{"compound": "β-Si3N4(0001) covered with NH2 (6.0 nm⁻²) and NH (6.0 nm⁻²)", "system": "band of the N-H stretch of weakly hydrogen-bonded NH bonded to two Si (3 modes per cell) at the reacting site before the step N-H* + HfCl4 → N-HfCl3* + HCl, supercell cross-section 1.5 nm²", "method": "PBEsol", "mean length of the stretching bonds [Å]": 1.040}
{"compound": "bilayer of MoSiGeN4 (N-Si-N-Mo-N-Ge-N from the bottom) on MoSiGeN4 (N-Ge-N-Mo-N-Si-N from the bottom) in AbBcBbA AcCbCcA stacking", "system": "stacking notation starts at the bottom, capitals mark anions", "method": "optB86b-vdW", "remark": "not checked against measurements", "energy relative to AbBcBbA BaAcAaB stacking [meV per unit cell]": 86.44, "interlayer spacing between the facing atomic planes [Å]": 3.471}
{"compound": "surface reaction (CH3)2NNH2_ads → CH3N(CH2)NH2_ads + H_ads on Ru(0001) with 9.8 × 10¹⁴ cm⁻² of preadsorbed O", "system": "cell cross-section 1.02 nm^2", "method": "rev-vdW-DF2", "C-H distance in the transition state (breaking bond) [Å]": 1.92, "magnitude of the transition state's imaginary frequency (rigid slab) [cm-1]": 226, "net Bader charge on the adsorbate in the transition state [e]": 0.58, "zero-point correction to the forward barrier [eV]": -0.19}
{"compound": "the first transition state in the aqueous cleavage of the Si-O bond of Si(OSiH3)F2-OSiH3 (a cluster model of SiO2) by acid hydrolysis with H3O⁺", "system": "4 further explicit waters, etchant at 1 mol/L, associative path; at this point: Si-O forms", "method": "ωB97M-V/SMD//B3LYP-D4", "Si-O Wiberg bond order (bond to the leaving group)": 0.71, "intrinsic atomic orbital charge on the central Si [e]": 2.01, "intrinsic atomic orbital charge on the leaving O [e]": -1.00, "Si-O Wiberg bond order (forming bond)": 0.21}
{"compound": "bare Cu(111)", "system": "band of the rock of CH3 bonded to Si (the highest in wavenumber of 3 such; 3 modes per cell) at the reacting site after the step SiMe3(NMe2) → SiMe3* + NMe2*, 0.9 nm² cell", "method": "r2SCAN+rVV10", "remark": "such values missed their lab check in r2SCAN+rVV10; the product may have lower forms", "harmonic wavenumber of the band's lowest mode [cm-1]": 831, "harmonic wavenumber of the band's highest mode [cm-1]": 848}
{"compound": "O-deficient site (V_O) with added S close to the a-Al2O3/a-InGaZnO4 interface", "system": "distance from interface 2 into the amorphous Al2O3: 0.4 Å", "method": "HSE06", "remark": "one site in one model; the defect moves or rebonds away from this site; includes a wider rearrangement of the stack; an unsure charge correction; its depth differs with its charge; this method missed its lab check", "transition level above valence band of amorphous InGaZnO4 (+6/+2) [eV]": 1.54}
{"compound": "V_As–F complex near the interface of Al2O3 with In-terminated InAs(001)", "system": "2.0 Å into InAs from interface 1 (cation-terminated top (001) face of InAs, in contact with Al2O3)", "method": "r²SCAN", "remark": "one site in one model; includes a wider rearrangement of the stack; the defect moves or rebonds away from this site; not checked against measurements", "binding energy (positive if bound) relative to a free F atom (charge 0 before and after) [eV]": 4.56}
{"compound": "amorphous InGaZnO_x (In/Ga/Zn molar ratio 1/2/1)", "system": "O atom (bonded to 1 In, 2 Ga and 1 Zn; 2.91 Å from the defect) at interstitial H (charge +1; as a hydroxyl; nearest metals Ga at 2.3 Å, Ga at 2.4 Å, In at 2.8 Å, Ga at 2.9 Å and In at 3.0 Å)", "method": "r²SCAN", "remark": "not checked against measurements; a learned potential made the glass; includes a lasting rearrangement of the glass; without the cell's charged background, about 0.2 eV higher per unit of positive charge; with the core hole its sign may differ", "initial-state O 1s binding-energy shift (relative to its element's mean in the defect-free film) [eV]": -0.28, "initial-state O 1s binding-energy shift (relative to the same atom without the defect) [eV]": -0.01}